Computed values

According to r2SCAN+SOC, electron carriers in erniggliite (SnTl2As2S6) has an absolute Seebeck coefficient S(T = 900 K) at doping level N = 1e+18 cm⁻³ of -530 μV/K, an absolute Seebeck coefficient S(T = 900 K) at doping level N = 1e+19 cm⁻³ of -338 μV/K, an absolute Seebeck coefficient S(T = 900 K) at doping level N = 1e+20 cm⁻³ of -167 μV/K and an absolute Seebeck coefficient S(T = 900 K) at doping level N = 1e+21 cm⁻³ of -61 μV/K.
According to DFT (r2SCAN), K2B2S7 (C2/c, no. 15) has a convex hull distance ΔE_hull of 0.0 meV atom⁻¹, an E_coh of 3.93 eV/atom and a calculated density of 2.13 g cm⁻³.